Computed values

isolated Mg adatom on Rh(111) at an A step (square microfacet); transition-state theory on PBEsol (remark: the same calculation in r2SCAN+rVV10 missed its lab check on barriers); per-path rate constant for adatom hopping on the terrace at 25 °C: 1.1e+11 s⁻¹
isolated Au adatom on Ti(0001) at an A step (square microfacet); transition-state theory on PBEsol (remark: the same calculation in r2SCAN+rVV10 missed its lab check on barriers; only a scale, as the barrier is under 3 kT); per-path rate constant for adatom hopping on the terrace at 400 °C: 1.4e+11 s⁻¹
single Au adatom at a close-packed step of W(110); transition-state theory on r²SCAN+rVV10 (remark: this method missed its lab check on barriers; the slab's magnetism may be an artefact); per-path rate constant for adatom hopping on the terrace at 25 °C: 4.1e+07 s⁻¹; per-path rate constant for adatom hopping on the terrace at 100 °C: 3.1e+08 s⁻¹; per-path rate constant for adatom hopping on the terrace at 250 °C: 3.2e+09 s⁻¹; per-path rate constant for adatom hopping on the terrace at 400 °C: 1.2e+10 s⁻¹
single Sn adatom at a close-packed step of Ag(100); transition-state theory on RPBE with r²SCAN+rVV10's prefactor (remark: the same calculation in r2SCAN+rVV10 missed its lab check on barriers); per-path rate constant for adatom hopping on the terrace at 25 °C: 750 s⁻¹; per-path rate constant for adatom hopping on the terrace at 100 °C: 60000 s⁻¹; per-path rate constant for adatom hopping on the terrace at 250 °C: 9e+06 s⁻¹; per-path rate constant for adatom hopping on the terrace at 400 °C: 1.4e+08 s⁻¹